Calculated properties

ordered Sn2.5Ge0.5C2 (I-4)
functional: LDA
energy of formation: 0.79 eV per atom

Y2SiS (P4/mmm)
functional: GGA-PBEsol
energy of formation: -1.50 eV per atom

K2FCl (R-3m)
functional: GGA-PBEsol
energy of formation: -2.32 eV per atom

Ga2Al2N3Sb (Cmm2)
functional: vdW-DF-cx
remark: doubtful: it includes the strain energy of another functional's geometry
energy of formation: -0.39 eV per atom

Li2SiN2 (I4/mmm)
functional: AM05
energy of formation: -0.41 eV per atom

ordered Sn0.5Ge2.5N4 (F-43m)
functional: PET-MAD-S 1.6 (machine-learned potential)
energy of formation: -0.02 eV per atom

LaWN2 (P4/mmm)
functional: TM
energy of formation: -1.09 eV per atom

MgAl2GeN4 (I-4)
functional: PET-MAD-S 1.6 (machine-learned potential)
energy of formation: -1.17 eV per atom

TiNb2CN2 (P3m1)
functional: BEEF-vdW
energy of formation: -0.85 eV per atom

Ca2La4Co3Ni (Cm)
functional: r²SCAN
energy of formation: 0.03 eV per atom

Ni3Al (trinickel aluminide) (I4/mmm)
functional: PET-OMat-S (machine-learned potential)
energy of formation: -0.41 eV per atom
measured: Ni3Al (Cu3Au type, Pm-3m): formation enthalpy -37.6 kcal/mol

ordered Sn0.1Si0.4Ge0.5 (R3m)
functional: r²SCAN
energy of formation: 0.06 eV per atom